Calculated properties

* SrPtGa [P6̄m2, #187]: vdW-DF-C09 minimum optical phonon frequency ω_min at the Γ point (imaginary modes negative) 83.15 cm^-1
* Be₂Zn₄S₂TeSe₃ [C2, #5]: r2SCAN+D3(BJ) (remark: doubtful: it includes the strain energy of another functional's geometry) ΔEf -0.83 eV/atom
* SrMgCo2Si2 [P-3m1]: PET-OMat-S (machine-learned potential) atomic volume 17.4 Å^3/atom
* Ag2Zn2AlGaS6 [P1]: DFT (r2SCAN) (remark: without LO-TO splitting) highest Γ-point phonon frequency 473 cm^-1
* LaHfBiO₆ [P312, #149]: DFT (r2SCAN) (remark: without LO-TO splitting) highest Γ-point phonon frequency 637 cm^-1
* BaAg₂Si₂ [I4/mmm, #139], biaxial ε∥ = -1%, (110) plane: DFT (PBEsol) atomic volume 20.6 Å^3/atom
* CoB [P6₃/mmc, #194], at the lattice parameters of PtB: DFT (r2SCAN) DOS near EF (about ±0.2 eV) 0.647 states/eV per atom, average Fermi velocity 3.111 10⁵ m/s, degree of spin polarisation around EF -48.03 %, largest atomic spin magnetic moment 1.750 μB
* Hf2LiIn [P4/mmm]: DFT (LDA) DOS near EF (about ±0.2 eV) 0.445 states/eV per atom, average Fermi velocity 3.147 10⁵ m/s
* MoWO₆ [Cmm2, #35]: hybrid DFT (HSE06) calculated E_gap 2.52 eV
* rock-salt CaO [Fm3̄m, #225], uniaxial strain ε = +0.8% along [110]: PET-OMat-S (machine-learned potential) strain-induced change in total energy 0.482 meV per atom, axial stress under uniaxial loading (tensile positive) 1.387 GPa
* LaRu₂Ga₂ [I4/mmm, #139]: PET-OMAD-S (machine-learned potential) (remark: doubtful: it relaxed to a cell whose proportions differ from the given one's by over 8%) single-crystal elastic constant C11 115.2 GPa, single-crystal elastic constant C12 109.8 GPa, single-crystal elastic constant C13 99.33 GPa, single-crystal elastic constant C33 134.9 GPa, single-crystal elastic constant C44 -10.09 GPa
* Cd₂MnO₃ [P6₃mc, #186]: DFT (LDA) (remark: not the ground state) calculated E_gap 0.00 eV
* Rh₂CuGe [Fm3̄m, #225]: optB86b-vdW minimum optical phonon frequency ω_min at the Γ point (imaginary modes negative) 169.5 cm^-1
* Ti3Fe6In2Ga [Immm]: DFT (PBEsol) energy relative to the composition-weighted average of TiFe₂In and TiFe₂Ga in their Fm3̄m forms 7.679 meV per atom, isotropic Poisson ratio (VRH) 0.285, longitudinal wave velocity of the polycrystalline aggregate 6.216 km s⁻¹, vt (polycrystal) 3.407 km s⁻¹, θD from the mean sound velocity 481.9 K
* Fe3Rh4Ge [P4/mmm], at 8 GPa: AM05 atomic volume 12.6 Å^3/atom
* Sr₄MgO₅ [I4/mmm, #139]: MACE-MPA-0 (machine-learned potential) ΔEf -2.72 eV/atom
* Tl2H2I3Br [Fmm2], -1% biaxial strain in the (001) plane: HISS calculated minimum vertical band gap 2.865 eV, strain-induced change in total energy 0.549 meV per atom, mean in-plane normal stress in the tension-positive convention -0.272 GPa
* SrAl₂S₄ [I422, #97]: LMBJ calculated E_gap 4.86 eV
* L12 Cu₃Al: DFT (r2SCAN) single-crystal elastic constant C44 100.4 GPa, isotropic Poisson ratio (VRH) 0.348
* BaY₂O₄ [Fd3̄m, #227]: BEEF-vdW atomic volume 18.1 Å^3/atom
* ScPb₂TaO₆ [Amm2, #38]: DFT (r2SCAN) atomic volume 13.9 Å^3/atom
* ReB₂ [R3̄m, #166], biaxial ε∥ = +1.6%, (101̄0) plane: DFT (PBEsol) DOS near EF (about ±0.2 eV) 0.291 states/eV per atom, strain-induced change in total energy 9.766 meV per atom, mean in-plane normal stress in the tension-positive convention 10.53 GPa
* Ca₂ZnAl₃ [R3̄m, #166]: hybrid DFT (HSE06) calculated E_gap 0.00 eV
* InAl₂BN₄ [P4̄2m, #111], under an applied pressure of 7.5 GPa: DFT (PBEsol) atomic volume 9.9 Å^3/atom